Si–N bond cleavage by aqueous HF2⁻ in the silicon nitride cluster model Si(NH2)3-NH2, with 1 more explicit water and 1 M etchant, adduct-forming associative path by DLPNO-CCSD(T)/CBS//B3LYP-D4 plus ωB97M-V/SMD solvation (remark: this method missed its lab check; the change with temperature is unreliable; with so few waters the barrier may be far off; ωB97M-V's Si-N barriers are far below those from measured etch rates) → log10 of the Eyring rate constant per bond (s⁻¹) at 80 °C and 1 M etchant 2.1
the aqueous cleavage of the Ge-Ge bond of GeH3-GeH3 (a cluster model of germanium) by NH2O⁻, 3 further explicit waters, etchant at 1 mol/L, direct path with no adduct by ωB97M-V/C-PCM//B3LYP-D4 (remark: this method missed its lab check; the change with temperature is unreliable; ωB97M-V's barriers for Ge and SiGe are far above those from measured etch rates) → log10 of the Eyring rate constant per bond (s⁻¹) at 80 °C and 1 M etchant -3.1
OH⁻-mediated Ge–Se bond scission in the GeSe model cluster GeH2(OH)-SeGeH3 in water, reactants plus 3 explicit H2O, etchant conc. 1 M, direct non-adduct route by LC-ωPBE-D3(BJ)/SMD//B3LYP-D4 (remark: this method missed its lab check; the change with temperature is unreliable) → log10 of the Eyring rate constant per bond (s⁻¹) at 80 °C and 1 M etchant 4.3
nucleophilic cleavage by F⁻ of the Si–N bond in the Si(OH)3-NH2 cluster model of Si3N4 in aqueous media, associative pathway, 6 additional explicit waters, etchant concentration 1 mol/L by PBE0-D3(BJ)/SMD//B3LYP-D4 (remark: this method missed its lab check; the change with temperature is unreliable; ωB97M-V's Si-N barriers are far below those from measured etch rates) → log10 of the Eyring rate constant per bond (s⁻¹) at 80 °C and 1 M etchant 5.7
HCl-induced splitting of Ge(OH)-OGeOH (GeO model cluster) at its Ge–O bond under aqueous conditions, reactants plus 3 explicit H2O, preformed etchant complex conc. 1 M, associative mechanism by ωB97M-V/C-PCM//B3LYP-D4 (remark: this method missed its lab check; the change with temperature is unreliable) → log₁₀(k_TST/s⁻¹) per bond (80 °C, [preassociated etchant] = 1 M) 8.4
GeH3-H + H2SO5 reaction (Ge–H oxidation, aqueous), 3 extra explicit H2O, preassociated etchant at 1 mol/L, concerted oxidation by ωB97M-V/C-PCM//B3LYP-D4 (remark: this method missed its lab check; the change with temperature is unreliable; B3LYP-D4 and ωB97M-V disagree, so the saddle may be misplaced; probably too high, as this functional overestimates saddles with a long O-O bond; ωB97M-V's barriers for Ge and SiGe are far above those from measured etch rates) → log₁₀(k_TST/s⁻¹) per bond (80 °C, [preassociated etchant] = 1 M) -11.1, log₁₀(k_TST/s⁻¹) per bond (130 °C, [preassociated etchant] = 1 M) -8.9
reaction of the F⁻ anion with Si(OSiH3)3–OH (model compound for SiO2) that cleaves the Si–O linkage in water, associative pathway, 3 additional explicit waters, etchant concentration 1 mol/L by LC-ωPBE-D3(BJ)/SMD//B3LYP-D4 (remark: this method missed its lab check) → log10 of the Eyring rate constant per bond (s⁻¹) at 25 °C and 1 M etchant -5.0
aqueous oxidation of the Si-H bond of Si(OH)-H on an edge of a ten-atom cage cut from silicon and capped with H, as on a (100) face (a cluster model of silicon) by ClO⁻, stepwise oxidation mechanism, 3 additional explicit waters, etchant concentration 1 mol/L by r2SCAN-D4/SMD//B3LYP-D4 (remark: this method missed its lab check; the change with temperature is unreliable; only the oxidant's O transfer was searched, and its Cl transfer may be much faster) → log10 of the Eyring rate constant per bond (s⁻¹) at 80 °C and 1 M etchant 6.6
aqueous cleavage of the Si-O bond of Si(OH)2-O in the ring Si(OH)2O(SiH2O) (a cluster model of strained SiO2) by HF2⁻ with NH4⁺, reactants plus 3 explicit H2O, preformed etchant complex conc. 1 M, associative mechanism by LC-ωPBE-D3(BJ)/SMD//B3LYP-D4 (remark: this method missed its lab check; the change with temperature is unreliable) → log₁₀(k_TST/s⁻¹) per bond (80 °C, [preassociated etchant] = 1 M) 7.0
the aqueous cleavage of the Si-O bond of Si(OSiH3)3-OH (a cluster model of SiO2) by water (helped by ethylenediamine), 3 further explicit waters, etchant at 1 mol/L, associative path by r2SCAN-D4/SMD//B3LYP-D4 (remark: this method missed its lab check; the change with temperature is unreliable) → log10 of the Eyring rate constant per bond (s⁻¹) at 80 °C and 1 M etchant 4.6
H3PO4-induced splitting of TaO(OH)2-OTaO(OH)2 (Ta2O5 model cluster) at its Ta–O bond under aqueous conditions, 1 further explicit water, etchant at 1 M, pathway in which the metal is attacked first by the new group by LC-ωPBE-D3(BJ)/SMD//B3LYP-D4 (remark: this method missed its lab check; the change with temperature is unreliable; the metal has fewer neighbors than in many solids, so may react far more easily than its film; the metal may hold too few waters; ωB97M-V's barriers on metals are below measured ones; forms with a further bridge, which can be much lower, were left out) → log10 of the Eyring rate constant per bond (s⁻¹) at 80 °C and 1 M etchant 3.1, log10 of the Eyring rate constant per bond (s⁻¹) at 160 °C and 1 M etchant 4.9
NH3-facilitated water attack on cluster-modeled SiO2 (Si(OSiH3)(OH)F-OSiH3) with Si-O bond rupture in an aqueous medium, associative pathway, 3 additional explicit waters, etchant concentration 1 mol/L by r2SCAN-D4/SMD//B3LYP-D4 (remark: this method missed its lab check; the change with temperature is unreliable) → log10 of the Eyring rate constant per bond (s⁻¹) at 80 °C and 1 M etchant 5.4
hydrolytic cleavage of the gallium–oxygen bond of the Ga2O3 model compound GaCl2(H2O)-OGa(OH)2(H2O) by H2O in an aqueous medium, hydrolysis in pure H₂O, 3 explicit waters in addition to the reactants by PBE0-D3(BJ)/SMD//B3LYP-D4 (remark: this method missed its lab check; the change with temperature is unreliable; the metal has fewer neighbors than in many solids, so may react far more easily than its film; the metal may hold too few waters; ωB97M-V's barriers on metals are below measured ones; forms with a further bridge, which can be much lower, were left out) → per-bond log10 TST rate (rate in s⁻¹) in water alone at T = 80 °C 7.5, per-bond log10 TST rate (rate in s⁻¹) in water alone at T = 160 °C 7.0
the aqueous cleavage of the Si-Sb bond of SiF3-SbH2 (a cluster model of antimony-doped silicon) by HF2⁻, 3 further explicit waters, etchant at 1 mol/L, associative path by r2SCAN-D4/SMD//B3LYP-D4 (remark: this method missed its lab check; the change with temperature is unreliable) → log10 of the Eyring rate constant per bond (s⁻¹) at 80 °C and 1 M etchant 7.5
the aqueous cleavage of the Si-O bond of Si(OSiH3)2F-OSiH3 (a cluster model of SiO2) by H2SO4, 3 further explicit waters, etchant at 1 mol/L, its parts already together, associative path by ωB97M-V/SMD//B3LYP-D4 (remark: this method missed its lab check; the change with temperature is unreliable) → log₁₀(k_TST/s⁻¹) per bond (80 °C, [preassociated etchant] = 1 M) 0.3, log₁₀(k_TST/s⁻¹) per bond (160 °C, [preassociated etchant] = 1 M) 0.6
aqueous cleavage of the Si-B bond of SiF3-BH3⁻ (a cluster model of boron-doped silicon) by F⁻, associative pathway, 3 additional explicit waters, etchant concentration 1 mol/L by ωB97M-V/C-PCM//B3LYP-D4 (remark: this method missed its lab check; the change with temperature is unreliable; continuum solvation is poor at so high a charge) → log10 of the Eyring rate constant per bond (s⁻¹) at 80 °C and 1 M etchant -9.2
the aqueous cleavage of the Si-Si bond of SiH3-SiH3 (a cluster model of silicon) by water, no further explicit waters, etchant at 1 mol/L, direct path with no adduct by ωB97M-V/C-PCM//B3LYP-D4 (remark: this method missed its lab check; the change with temperature is unreliable) → per-bond log10 TST rate (rate in s⁻¹) in water alone at T = 80 °C -14.0, per-bond log10 TST rate (rate in s⁻¹) in water alone at T = 160 °C -9.8
H3PO4-promoted Si–N hydrolysis of the silicon nitride model cluster Si(NH2)3-NH2 in water, associative pathway, 3 additional explicit waters, etchant concentration 1 mol/L by DLPNO-CCSD(T)/CBS//B3LYP-D4 plus ωB97M-V/SMD solvation (remark: this method missed its lab check; the change with temperature is unreliable; ωB97M-V's Si-N barriers are far below those from measured etch rates) → log10 of the Eyring rate constant per bond (s⁻¹) at 80 °C and 1 M etchant 6.2, log10 of the Eyring rate constant per bond (s⁻¹) at 160 °C and 1 M etchant 7.5
Si–N bond cleavage by aqueous H2F3⁻ in the silicon nitride cluster model Si(NH2)F2-NHSiH3, associative pathway, 3 additional explicit waters, etchant concentration 1 mol/L by ωB97M-V/C-PCM//B3LYP-D4 (remark: this method missed its lab check; the change with temperature is unreliable; another path, with a much lower barrier, may be taken instead; ωB97M-V's Si-N barriers are far below those from measured etch rates) → log10 of the Eyring rate constant per bond (s⁻¹) at 80 °C and 1 M etchant 4.6
aqueous oxidation of the Si-Ge bond of Si(OH)-Ge at a corner of a ten-atom cage cut from silicon and capped with H, as on a (111) face, with Si elsewhere (a cluster model of SiGe) by H2O2, stepwise oxidation mechanism, 3 additional explicit waters, etchant concentration 1 mol/L by LC-ωPBE-D3(BJ)/SMD//B3LYP-D4 (remark: this method missed its lab check; the change with temperature is unreliable; ωB97M-V's barriers for Ge and SiGe are far above those from measured etch rates) → log10 of the Eyring rate constant per bond (s⁻¹) at 80 °C and 1 M etchant -5.7
Si–O bond scission in Si(CH3)(OH)2-OSiH3, a molecular model of low-k organosilicate glass, via acidic hydrolysis with H3O⁺ in water, associative pathway, 4 additional explicit waters, etchant concentration 1 mol/L by ωB97M-V/C-PCM//B3LYP-D4 (remark: this method missed its lab check; the change with temperature is unreliable; probably too high, as the hydronium must stay beside the bond) → log10 of the Eyring rate constant per bond (s⁻¹) at 80 °C and 1 M etchant -1.1, log10 of the Eyring rate constant per bond (s⁻¹) at 160 °C and 1 M etchant -0.4
aqueous cleavage of the Si-Si bond of SiH2-Si on an edge of a ten-atom cage cut from silicon and capped with H, as on a (100) face (a cluster model of silicon) by acid hydrolysis with H3O⁺, reactants plus 3 explicit H2O, etchant conc. 1 M, direct non-adduct route by ωB97M-V/C-PCM//B3LYP-D4 (remark: this method missed its lab check; the change with temperature is unreliable; probably too high, as the hydronium must stay beside the bond) → log10 of the Eyring rate constant per bond (s⁻¹) at 80 °C and 1 M etchant -16.9, log10 of the Eyring rate constant per bond (s⁻¹) at 160 °C and 1 M etchant -13.2
H3PO4-induced splitting of Si(OSiH3)F2-OSiH3 (SiO2 model cluster) at its Si–O bond under aqueous conditions, associative pathway, 6 additional explicit waters, etchant concentration 1 mol/L by LC-ωPBE-D3(BJ)/SMD//B3LYP-D4 (remark: this method missed its lab check; the change with temperature is unreliable) → log10 of the Eyring rate constant per bond (s⁻¹) at 80 °C and 1 M etchant 1.0, log10 of the Eyring rate constant per bond (s⁻¹) at 160 °C and 1 M etchant 1.0
the aqueous cleavage of the Ge-H bond of GeH2(SiH3)-H (a cluster model of SiGe) by water (helped by H3PO4), 3 further explicit waters, etchant at 1 mol/L, direct path with no adduct by ωB97M-V/C-PCM//B3LYP-D4 (remark: this method missed its lab check; the change with temperature is unreliable; ωB97M-V's barriers for Ge and SiGe are far above those from measured etch rates) → log10 of the Eyring rate constant per bond (s⁻¹) at 80 °C and 1 M etchant -13.6, log10 of the Eyring rate constant per bond (s⁻¹) at 160 °C and 1 M etchant -10.4
the aqueous cleavage of the Si-H bond of Si(SiH3)2F-H (a cluster model of silicon) by water (helped by NH3), 3 further explicit waters, etchant at 1 mol/L, associative path by LC-ωPBE-D3(BJ)/SMD//B3LYP-D4 (remark: this method missed its lab check; the change with temperature is unreliable) → log10 of the Eyring rate constant per bond (s⁻¹) at 80 °C and 1 M etchant 3.3
the aqueous cleavage of the Si-H bond of SiH(GeH3)(OH)-H (a cluster model of SiGe) by HF2⁻, 3 further explicit waters, etchant at 1 mol/L, associative path by PBE0-D3(BJ)/SMD//B3LYP-D4 (remark: this method missed its lab check; the change with temperature is unreliable) → log10 of the Eyring rate constant per bond (s⁻¹) at 80 °C and 1 M etchant 2.6
H3PO4-facilitated water attack on cluster-modeled SiBN (SiF3-NHBH2) with Si-N bond rupture in an aqueous medium, associative pathway, 3 additional explicit waters, etchant concentration 1 mol/L by ωB97M-V/C-PCM//B3LYP-D4 (remark: this method missed its lab check; the change with temperature is unreliable; ωB97M-V's Si-N barriers are far below those from measured etch rates) → log10 of the Eyring rate constant per bond (s⁻¹) at 80 °C and 1 M etchant -0.7, log10 of the Eyring rate constant per bond (s⁻¹) at 160 °C and 1 M etchant -0.2
Si–N bond cleavage by aqueous H2F3⁻ in the silicon nitride cluster model Si(NH2)F2-N(SiH3)2, associative pathway, 3 additional explicit waters, etchant concentration 1 mol/L by r2SCAN-D4/SMD//B3LYP-D4 (remark: this method missed its lab check; the change with temperature is unreliable; ωB97M-V's Si-N barriers are far below those from measured etch rates) → log10 of the Eyring rate constant per bond (s⁻¹) at 80 °C and 1 M etchant 7.5
aqueous cleavage of the Si-O bond of Si-OH at a corner of the cube Si8O12, whose other corners bear H (a cluster model of SiO2) by HF, associative pathway, 3 additional explicit waters, etchant concentration 1 mol/L by LC-ωPBE-D3(BJ)/SMD//B3LYP-D4 (remark: this method missed its lab check; the change with temperature is unreliable) → log10 of the Eyring rate constant per bond (s⁻¹) at 80 °C and 1 M etchant 2.0
the aqueous cleavage of the Ge-O bond of GeF3-OGe(OH)3 (a cluster model of GeO2) by H2O2 (keeping its O-O bond), 3 further explicit waters, etchant at 1 mol/L, associative path by r2SCAN-D4/SMD//B3LYP-D4 (remark: this method missed its lab check; the change with temperature is unreliable) → log10 of the Eyring rate constant per bond (s⁻¹) at 80 °C and 1 M etchant 6.5
B–O bond cleavage in the borosilicate glass cluster model [BF3-OSiH3]⁻ by OH⁻ in aqueous solution, reactants plus 3 explicit H2O, etchant conc. 1 M, direct non-adduct route by ωB97M-V/C-PCM//B3LYP-D4 (remark: this method missed its lab check; the change with temperature is unreliable; continuum solvation is poor at so high a charge) → log10 of the Eyring rate constant per bond (s⁻¹) at 80 °C and 1 M etchant -18.4
Si–N bond cleavage by aqueous HF2⁻ in the silicon nitride cluster model SiF3-NHSiH3, associative pathway, 2 additional explicit waters, etchant concentration 1 mol/L by LC-ωPBE-D3(BJ)/SMD//B3LYP-D4 (remark: this method missed its lab check; the change with temperature is unreliable; a deeper minimum may come first, from which it would be higher; ωB97M-V's Si-N barriers are far below those from measured etch rates) → log10 of the Eyring rate constant per bond (s⁻¹) at 80 °C and 1 M etchant 7.7